Computed values

* intermetallic HfCu4Ag in F-43m: r²SCAN theoretical band gap 0.00 eV